- bare RuAl(110), surface Ru atom (bonded to 6 Al and 4 Ru, and to Cl of the adsorbate; level with the adsorbate-free surface's top heavy atom; one of 3 alike) beside reacted WCl6 (split into Cl4W (on Al and Ru) and 2 × Cl (on Al and Ru)), coverage 1.00 per nm²: PBEsol ΔSCF on r²SCAN+rVV10 geometries (remark: its lab check passed, but had no case like this; other products may be lower) Ru 3d5/2 BE shift from the substrate signal 0.02 eV